DFT-r2SCAN gives MgO2 (Pa-3) an optical dielectric constant of 2.85, a lowest optical phonon frequency at Γ of 227 cm^-1, a max. Gamma-point phonon frequency (incl. LO/TO splitting) of 909 cm^-1 and a mean polar phonon frequency of 370 cm^-1.

HSE06+D3 gives YInSe3 (Cmc21) a cell volume per atom of 27.9 Å3/atom.

DFT-r2SCAN gives orthorhombic Fe13Pt3 (Amm2, No. 38) a formation energy from the elements of -0.14 eV atom⁻¹.

DFT-r2SCAN predicts that half-Heusler MgPtSb(110) surface has an E_surf of 0.99 J/m2.

DFT-r2SCAN gives monoclinic Ca2BiMnO6 (P21/c, No. 14) a K0 of 149 GPa.

DFT-r2SCAN gives tetragonal Pt2SeS (P-4m2, No. 115) a magnetic moment per atom of 0.00 μB/atom.

r2SCAN+U predicts that monoclinic SrZnV2O7 (P21/c, No. 14) has a K0 of 65 GPa.

DFT-HSE06 predicts that tetragonal Cu2MgSiTe4 (I-42m, No. 121) has a formation energy from the elements of -0.41 eV atom⁻¹.